Computed values

Formula	Symmetry	Method	Result
Zn2MgY2	Cmmm	DFT (PBE)	current spin polarization P (majority minus minority) 0.0 %
ScKS2	R-3m	r2SCAN meta-GGA	formation enthalpy -2.04 eV per atom